Computed values

GaIn$_{2}$Rh$_{2}$ (Immm); r²SCAN; bulk modulus: 135 GPa
Cr$_{4}$MgSe$_{8}$ (F-43m); r²SCAN; bulk modulus: 51 GPa
CaSeO4 (I41/a); r²SCAN; bulk modulus: 88 GPa
BBaCuLaO$_{5}$ (P4bm); r²SCAN; bulk modulus: 117 GPa
manganese (Cmcm); r²SCAN; bulk modulus: 71 GPa [lab value: Mn (I-43m): bulk modulus 119 GPa (298 K)]
Cu$_{2}$In$_{5}$Y$_{4}$ (P2/m); r²SCAN; bulk modulus: 66 GPa
Ag2AuZn5 (I4/mmm); r²SCAN; bulk modulus: 112 GPa
N$_{4}$Sc$_{3}$Zr$_{2}$ (C2/m); r²SCAN; bulk modulus: 184 GPa
Th7Pt3 (P63mc); r²SCAN; bulk modulus: 83 GPa
CaP$_{3}$Rh$_{6}$Si (P-6m2); r²SCAN; bulk modulus: 212 GPa
Sc4Pd3Ga (R-3m); r²SCAN; bulk modulus: 112 GPa
CrO$_{12}$P$_{3}$TiZn (R3c); r2SCAN+U; bulk modulus: 150 GPa
AlRh$_{2}$Si$_{2}$ (P-3m1); r²SCAN; bulk modulus: 180 GPa
Ga$_{2}$Mg (Pbam); r²SCAN; bulk modulus: 61 GPa
DyTl (Pm-3m); r²SCAN; bulk modulus: 62 GPa
Au$_{2}$Ge$_{4}$La$_{3}$ (C2/m); r²SCAN; bulk modulus: 85 GPa